Calculated properties

| Compound | System | Functional | Remark | Solute segregation energy, referenced to a substitutional site in bulk W (negative values favour segregation) [eV] |
|---|---|---|---|---|
| Si at the Σ13 symmetric tilt grain boundary of bcc W with boundary plane (431) and tilt axis [-111] | W-site substitution at the loosest site, GB area per solute 1.02 nm² | DFT (r2SCAN) | this method missed its lab check | -0.24 |